DFT results

compound & symmetry & system & theory & density of states within about 0.2 eV of the Fermi level [states/eV per atom] \\
\hline
hafnium zirconium carbide (Hf$_2$ZrC$_3$) & No. 139 & (100) slab, 9.8 Å film & rMS-RPBEl & 0.262 \\